{"formula": "one Si atom on free-standing graphene with a divacancy", "xc": "r2SCAN+rVV10", "remark": "barely checked against measurements", "BE at the most stable site (vs. gas-phase atom, positive if bound) [eV]": 8.23}
{"formula": "Ir", "sg": "Fm-3m, no. 225", "case": "(501) surface plane, stepped surface with (100) terraces, unreconstructed", "xc": "RPBE on rescaled PBEsol geometries", "remark": "not checked against measurements", "E_surf [J m⁻²]": 2.75}